Simulation summary

We ran MACE-MPA-0 (machine-learned potential) on Ag3Li3PAs (P3m1, trigonal) and found that its bulk modulus is 55 GPa.
When wurtzite CdTe (P63mc, hexagonal) is calculated with PBE+rVV10L, the bulk modulus is 38 GPa. Experimentally, CdTe (cubic, F-43m) has a bulk modulus of 42.4 GPa (298 K).
When fluorite-type CoSi2 is calculated with GFN1-xTB (tight binding), the bulk modulus is 174 GPa. Measurements on CoSi2 (Fm-3m) find a bulk modulus of 158 GPa (298 K, 660 A film on Si(100), from fitted C11 and C12, Brillouin scattering).
When sodalite-type MgO is calculated with DFT (LDA), the bulk modulus is 105 GPa. Experimentally, MgO (rock-salt, Fm-3m) has a bulk modulus of 167 GPa (extrapolated to the athermal limit).
We ran DFT-PBE on cubic PbZrO3 (Pm-3m) and found that its bulk modulus is 154 GPa. In experiments on PbZrO3 (orthorhombic perovskite, Pbam), the bulk modulus is 154 GPa.
When half-Heusler BiNiLu (F-43m, cubic) is calculated with DFT-r2SCAN, the bulk modulus is 94 GPa.
When Hf3CN2 (I4/mmm) is calculated with MACE-MPA-0 (machine-learned potential), the bulk modulus is 291 GPa.
When Mg6SSe4Te (P3m1, trigonal) is calculated with PET-OMat-S (machine-learned potential), the bulk modulus is 43 GPa.
We ran MACE-MPA-0 (machine-learned potential) on RhMg (Pm-3m) (on the lattice of RhAl) and found that its bulk modulus is 190 GPa.
When Mo2Ti (I4/mmm, tetragonal) is calculated with PET-OMat-S (machine-learned potential), the bulk modulus is 189 GPa.
We ran DFT-PBEsol on PtCo3Fe4 (Im-3m, cubic) and found that its bulk modulus is 220 GPa.
When GaIn3Sb4 (R3m, rhombohedral) is calculated with PET-OMAD-S (machine-learned potential), the bulk modulus is 42 GPa.